First-principles data

With DFT (r2SCAN), we obtain for a neutral Cu-on-As antisite (next to 3 Cu) in Sr2NiCuAs2 in P-6m2, hexagonal (pure-element reservoirs, 24-atom supercell) (remark: doubtful) an energy of formation of 3.17 eV. With PBEsol+DMFT, we obtain for MnPd2O6 in P-31m, trigonal a largest long-lived d-shell local moment in the paramagnetic state of 2.943 μB and a maximum instantaneous local moment of a d shell of 3.141 μB. Calculations on W6Mo(101) surface in I4/mmm, tetragonal (9.4 Å thick film) with hybrid DFT (HSE06) yield a calculated energy gap of 0.00 eV. With DFT-PBEsol, we obtain for LuCuSi(11-20) surface in P63/mmc, hexagonal (8.1 Å thick film) a surface energy γ of 1.90 J m⁻². Calculations on HfCoSi2(100) surface in Cmcm, orthorhombic (9.3 Å thick film) with DFT (r2SCAN) yield a workfunction of 4.56 eV. Calculations on HfCo2B2(100) surface in I4/mmm, tetragonal (5.1 Å thick film) with mBEEF (remark: doubtful: it includes the strain energy of another functional's geometry) yield a surface energy γ of 3.38 J m⁻². With PET-OMat-S (machine-learned potential), we obtain for Co4ZnGa3 in P4/mmm, tetragonal a K_0 of 170 GPa. With hybrid DFT (HSE06), we obtain for BaScP in P4/nmm, tetragonal (remark: doubtful: it includes the strain energy of another functional's geometry) an E_form of -1.07 eV atom⁻¹. With DFT (r2SCAN), we obtain for a neutral Al-on-Ni antisite in Hf2NiAl3 in P63/mmc (36-atom cell) an average outward displacement of the defect's nearest neighbors of 0.113 angstrom and a largest displacement magnitude among host-lattice atoms of 0.119 angstrom. Calculations on Se on the S site in Y8BTe4S3 in R-3m, rhombohedral (site fraction 1/6) with DFT (r2SCAN) yield a DOS within ~0.4 eV of E_F of 0.321 states/eV per atom. With PBEsol0, we obtain for Ag6GeSO8 in I41/amd (remark: doubtful) a calculated largest E_g near the Fermi energy of 1.494 eV. With DFT (r2SCAN), we obtain for Rb4ICl7 in Amm2 (remark: doubtful) a directionally averaged hole effective mass (harmonic mean) of 1.901 m₀. Calculations on the (010) surface of AgZnInTe3 in Cm (4.5 Å film) with hybrid DFT (HSE06) yield an IP of 5.67 eV. Calculations on As on the Te site (site 3 of 8) in Cd7ZnTe8 in P3m1, trigonal (site fraction 1/24) with hybrid DFT (HSE06) yield a calculated occupied-unoccupied gap of 0.000 eV. Calculations on TiSn2(010) surface in Fddd, orthorhombic (4.8 Å thick film) with DFT (r2SCAN) yield a DOS within ~0.2 eV of E_F of 0.567 states/eV per atom. Calculations on Fr2Se3(110) surface in Cmc21, orthorhombic (6.5 Å thick film) with hybrid DFT (HSE06) yield a calculated energy gap of 2.37 eV. With hybrid DFT (HSE06), we obtain for the (010) surface of SrI2 in Pbca (7.6 Å film) a calculated energy gap of 4.64 eV. Calculations on SrLaPd2As2 in Imm2, orthorhombic with SevenNet-0 (machine-learned potential) yield a transverse acoustic velocity v_T in polycrystalline form of 1.841 km s⁻¹ and an elastic Debye temperature θ_D of 215.8 K. Calculations on BeZnSe2(100) surface in Pmn21, orthorhombic (9.5 Å thick film) with DFT (LDA) yield a conduction band minimum below the vacuum level of 3.69 eV. Calculations on In on the Si site in Hf2GeSiO8 in Cmm2, orthorhombic (site fraction 1/4) with r2SCAN+D3(BJ)-ATM yield a ΔE_sub of 4.68 eV. Calculations on the (0001) surface of Ni3Sn-type La3Al in P63/mmc (10.7 Å film) with DFT-PBEsol yield a workfunction of 3.25 eV. With DFT (r2SCAN), we obtain for a neutral vanadium vacancy defect (site 4 of 8) in V2IrCoSi2 in Pm, monoclinic (supercell of 48 atoms) a cell spin magnetic moment of 1 μB and a maximum spin magnetic moment on a single atom of 0.646 μB. With PBEsol+D4, we obtain for a neutral Na vacancy defect in RbKNaSb in F-43m, cubic (supercell of 32 atoms) (remark: doubtful: the moment doesn't fit the electron count, so bands are partly filled on this k-mesh) a cell spin magnetic moment of 0.779 μB and a maximum spin magnetic moment on a single atom of 0.091 μB. Calculations on a neutral Zn vacancy (site 3 of 5) in MgCd2Zn5O8 in Pm (32-atom cell, from the pure elements) with r2SCAN+D3(BJ)-ATM yield an energy of formation of 6.44 eV.